Computed values

## Li2Mn2GeO5 in Cmc2_1
r²SCAN+U results
atomic volume: 12 Å³/atom

## HfZr3N3 in Pm-3m
DFT (r2SCAN) results
atomic volume: 14 Å³/atom